Computed values

MnSeO3 (P21/c) | r2SCAN+U | m*_DOS (electrons): 3.3 m0 | effective density of states for electrons at T = 300 K: 1.5e+20 cm⁻³ | CB1–CB2 separation within the CBM spin channel: 0.04 eV | hole effective mass: 22 m0 | m*_DOS,h: 14 m0 | effective density of states for holes at T = 300 K: 1.3e+21 cm⁻³
orthorhombic CsRbSbF5 (Cmcm, no. 63) | r²SCAN | m*_DOS (electrons): 2.2 m0 | effective density of states for electrons at T = 300 K: 7.9e+19 cm⁻³ | splitting between the lowest and second-lowest conduction bands: 0.17 eV | hole effective mass: 9.8 m0 | m*_DOS,h: 7.6 m0 | effective density of states for holes at T = 300 K: 5.2e+20 cm⁻³
monoclinic C4H17B11 (P21/m, no. 11) | r2SCAN+rVV10 | m*_DOS (electrons): 8.8 m0 | effective density of states for electrons at T = 300 K: 6.6e+20 cm⁻³ | splitting between the lowest and second-lowest conduction bands: 0.00 eV | hole effective mass: 2.6 m0 | m*_DOS,h: 4.0 m0 | effective density of states for holes at T = 300 K: 2e+20 cm⁻³
monoclinic KThF5 (C2/c, no. 15) | r²SCAN | m*_DOS (electrons): 16 m0 | effective density of states for electrons at T = 300 K: 1.6e+21 cm⁻³ | splitting between the lowest and second-lowest conduction bands: 0.04 eV | hole effective mass: 7.4 m0 | m*_DOS,h: 10 m0 | effective density of states for holes at T = 300 K: 8.4e+20 cm⁻³
orthorhombic Mg2Al4Si5O18 (Cccm, no. 66) | r²SCAN | m*_DOS (electrons): 0.51 m0 | effective density of states for electrons at T = 300 K: 9.1e+18 cm⁻³ | splitting between the lowest and second-lowest conduction bands: 1.71 eV | hole effective mass: 3.6 m0 | m*_DOS,h: 5.4 m0 | effective density of states for holes at T = 300 K: 3.1e+20 cm⁻³
SrTbCuTe3 (Cmcm) | r2SCAN+rVV10 | m*_DOS (electrons): 0.64 m0 | effective density of states for electrons at T = 300 K: 1.3e+19 cm⁻³ | splitting between the lowest and second-lowest conduction bands: 0.29 eV | hole effective mass: 0.56 m0 | m*_DOS,h: 0.93 m0 | effective density of states for holes at T = 300 K: 2.3e+19 cm⁻³
NbVO4 (C2/c) | r2SCAN+U | m*_DOS (electrons): 5.8 m0 | effective density of states for electrons at T = 300 K: 3.5e+20 cm⁻³ | CB1–CB2 separation within the CBM spin channel: 0.01 eV | hole effective mass: 6.1 m0 | m*_DOS,h: 8.7 m0 | effective density of states for holes at T = 300 K: 6.5e+20 cm⁻³
Cs3U2Ge2O11 (P21/c) | r2SCAN+U | m*_DOS (electrons): 20 m0 | effective density of states for electrons at T = 300 K: 2.3e+21 cm⁻³ | CB1–CB2 separation within the CBM spin channel: 0.00 eV | separation between Ec↑ and Ec↓: 0.01 eV | m*_DOS,h: 22 m0 | effective density of states for holes at T = 300 K: 2.7e+21 cm⁻³
monoclinic SrCoSbO5 (C2/c, no. 15) | r2SCAN+U | m*_DOS (electrons): 8.2 m0 | effective density of states for electrons at T = 300 K: 5.9e+20 cm⁻³ | CB1–CB2 separation within the CBM spin channel: 0.00 eV | hole effective mass: 2.7 m0 | m*_DOS,h: 3.0 m0 | effective density of states for holes at T = 300 K: 1.3e+20 cm⁻³
tetragonal BiAlTeCl4 (I-4, no. 82) | r2SCAN+rVV10 | m*_DOS (electrons): 4.3 m0 | effective density of states for electrons at T = 300 K: 2.3e+20 cm⁻³ | splitting between the lowest and second-lowest conduction bands: 0.06 eV | hole effective mass: 9.6 m0 | m*_DOS,h: 11 m0 | effective density of states for holes at T = 300 K: 8.9e+20 cm⁻³
monoclinic Ba3OSe2 (C2/c, no. 15) | r2SCAN+rVV10 | m*_DOS (electrons): 2.1 m0 | effective density of states for electrons at T = 300 K: 7.8e+19 cm⁻³ | splitting between the lowest and second-lowest conduction bands: 0.00 eV | hole effective mass: 3.9 m0 | m*_DOS,h: 8.7 m0 | effective density of states for holes at T = 300 K: 6.4e+20 cm⁻³
cubic Fr2AgBiF6 (Fm-3m, no. 225) | r²SCAN | m*_DOS (electrons): 2.2 m0 | effective density of states for electrons at T = 300 K: 8.5e+19 cm⁻³ | splitting between the lowest and second-lowest conduction bands: 1.24 eV | hole effective mass: 0.95 m0 | m*_DOS,h: 2.3 m0 | effective density of states for holes at T = 300 K: 8.8e+19 cm⁻³
monoclinic Cs2Rb2V2O7 (C2/m, no. 12) | r²SCAN | m*_DOS (electrons): 4.1 m0 | effective density of states for electrons at T = 300 K: 2.1e+20 cm⁻³ | splitting between the lowest and second-lowest conduction bands: 0.01 eV | hole effective mass: 14 m0 | m*_DOS,h: 13 m0 | effective density of states for holes at T = 300 K: 1.2e+21 cm⁻³
Tl2OsBr4Cl2 (C2/m) | r2SCAN+rVV10 | m*_DOS (electrons): 7.5 m0 | effective density of states for electrons at T = 300 K: 5.2e+20 cm⁻³ | CB1–CB2 separation within the CBM spin channel: 0.00 eV | hole effective mass: 3.8 m0 | m*_DOS,h: 6.0 m0 | effective density of states for holes at T = 300 K: 3.7e+20 cm⁻³
cubic Y2ZnSe4 (Fd-3m, no. 227) | r2SCAN+rVV10 | m*_DOS (electrons): 0.21 m0 | effective density of states for electrons at T = 300 K: 2.4e+18 cm⁻³ | splitting between the lowest and second-lowest conduction bands: 1.39 eV | hole effective mass: 0.79 m0 | m*_DOS,h: 1.8 m0 | effective density of states for holes at T = 300 K: 6e+19 cm⁻³
hexagonal LiSr2CuP2 (P-6m2, no. 187) | r²SCAN | m*_DOS (electrons): 4.0 m0 | effective density of states for electrons at T = 300 K: 2e+20 cm⁻³ | splitting between the lowest and second-lowest conduction bands: 0.00 eV | hole effective mass: 0.34 m0 | m*_DOS,h: 0.68 m0 | effective density of states for holes at T = 300 K: 1.4e+19 cm⁻³
rhombohedral Na4Sc3RuO8 (R-3m, no. 166) | r²SCAN | m*_DOS (electrons): 9.4 m0 | effective density of states for electrons at T = 300 K: 7.2e+20 cm⁻³ | CB1–CB2 separation within the CBM spin channel: 1.40 eV | hole effective mass: 4.2 m0 | m*_DOS,h: 4.5 m0 | effective density of states for holes at T = 300 K: 2.4e+20 cm⁻³
LiGaW2O8 (P2/c) | r²SCAN | m*_DOS (electrons): 5.6 m0 | effective density of states for electrons at T = 300 K: 3.4e+20 cm⁻³ | splitting between the lowest and second-lowest conduction bands: 0.11 eV | hole effective mass: 5.2 m0 | m*_DOS,h: 11 m0 | effective density of states for holes at T = 300 K: 8.9e+20 cm⁻³
tetragonal RbBa2AcF8 (I-4m2, no. 119) | r²SCAN | m*_DOS (electrons): 0.54 m0 | effective density of states for electrons at T = 300 K: 9.9e+18 cm⁻³ | splitting between the lowest and second-lowest conduction bands: 0.67 eV | hole effective mass: 15 m0 | m*_DOS,h: 19 m0 | effective density of states for holes at T = 300 K: 2.1e+21 cm⁻³
orthorhombic ordered CdSe0.75S0.25 (Pmn21, no. 31) | r2SCAN+rVV10 | m*_DOS (electrons): 0.11 m0 | effective density of states for electrons at T = 300 K: 9.7e+17 cm⁻³ | splitting between the lowest and second-lowest conduction bands: 1.46 eV | hole effective mass: 1.1 m0 | m*_DOS,h: 1.6 m0 | effective density of states for holes at T = 300 K: 5e+19 cm⁻³
rhombohedral Ac6OsO12 (R-3, no. 148) | r²SCAN | m*_DOS (electrons): 6.3 m0 | effective density of states for electrons at T = 300 K: 4e+20 cm⁻³ | CB1–CB2 separation within the CBM spin channel: 2.70 eV | separation between Ec↑ and Ec↓: 0.59 eV | hole effective mass: 10 m0 | m*_DOS,h: 6.2 m0
tetragonal Fr3KPo2 (P-4m2, no. 115) | r2SCAN+rVV10 | m*_DOS (electrons): 0.26 m0 | effective density of states for electrons at T = 300 K: 3.3e+18 cm⁻³ | splitting between the lowest and second-lowest conduction bands: 1.15 eV | hole effective mass: 1.9 m0 | m*_DOS,h: 1.9 m0 | effective density of states for holes at T = 300 K: 6.6e+19 cm⁻³
NiP3O9 (Pccn) | r2SCAN+U | m*_DOS (electrons): 4.8 m0 | effective density of states for electrons at T = 300 K: 2.6e+20 cm⁻³ | CB1–CB2 separation within the CBM spin channel: 0.60 eV | hole effective mass: 3.2 m0 | m*_DOS,h: 4.1 m0 | effective density of states for holes at T = 300 K: 2.1e+20 cm⁻³
monoclinic LaAl3AmO7 (P21, no. 4) | r²SCAN | m*_DOS (electrons): 0.38 m0 | effective density of states for electrons at T = 300 K: 5.9e+18 cm⁻³ | CB1–CB2 separation within the CBM spin channel: 0.94 eV | separation between Ec↑ and Ec↓: 0.20 eV | hole effective mass: 41 m0 | m*_DOS,h: 17 m0